DFT results

Q: What does r2SCAN give for the (110) surface of zinc-blende CuCl (F-43m) (ending in half a plane of CuCl over CuCl, from the bulk band edges)?
A: The electron affinity is 4.18 eV.

Q: What does r2SCAN give for the (100) surface plane of cotunnite-type BaF2 (top layer F, then F and 2 Ba, from the bulk band edges)?
A: The electron affinity is 0.13 eV.

Task: estimate the HSE06 result for the (110) surface of NiRhBO5 (Cc) (ending in O over B, O and NiO, from the bulk band edges).
Answer: electron affinity 6.62 eV

Task: estimate the r2SCAN+rVV10 result for the (100) surface plane of BiSb3S6 (P2_1/m, monoclinic) (top layer Sb, then 2 S, Sb and S, from the bulk band edges).
Answer: electron affinity 4.20 eV